compound, symmetry, system, method, result
YScO3 (yttrium scandium oxide), R3c, -, "r²SCAN with independent particles and HSE06's gap, at 589 nm", refractive index at 589 nm 2.00
Rb2Na2ZnP2, R-3m, "gap: HSE06, wavelength: 589, thickness: 500", "r²SCAN with independent particles and HSE06's gap, at 589 nm", refractive index at 589 nm 2.67; birefringence at 589 nm 0.599